Calculated properties

formula, symmetry, case, method, remark, electron affinity (EA) [eV], lab value
diyttrium triselenide (001), No. 70, 6.0 Å thick film, DFT-HSE06, -, 2.9, -
ordered Mg₀.₂Cd₀.₄Hg₀.₄Se (100), No. 119, 4.3 Å thick film, DFT-HSE06, -, 3.8, -
GaPbIO6, P312, "(11-20) surface, 5.2 Å film", BLYP, -, 3.7, -
In₅N₂P₃ (010), No. 8, 3.9 Å thick film, HISS, -, 3.5, -
BeCd₂S₄Zn (112̄0), No. 160, 3.8 Å thick film, DFT-PBEsol, -, 3.6, -
α-Ga2O3, R-3c, "(0001) surface, 4.5 Å film", DFT (LDA), -, 4.2, Ga2O3 (C2/m): electron affinity 4 eV
Mo₃S₅Te, -, "selenium dopant on a sulfur site (Se_S) (site 3 of 5) in a sheet, on 1 of 15 sublattice sites", DFT-PBEsol, doubtful, 3.7, -
KCN, Pmmn, "(001) surface, 15.8 Å film", DFT-PBEsol, -, 1.9, -
CuSbTe (100), No. 62, 12.8 Å thick film, DFT-r2SCAN, -, 4.0, -
ordered Mg₀.₄Zn₀.₆Te (100), No. 119, 6.6 Å thick film, DFT-r2SCAN, -, 3.5, -
K2NiF4-type calcium orthosilicate (100), No. 139, 7.1 Å thick film, DFT (LDA), -, 1.2, -
ordered Mg₀.₂Cd₀.₈S (100), No. 119, 8.2 Å thick film, mBEEF, -, 4.0, -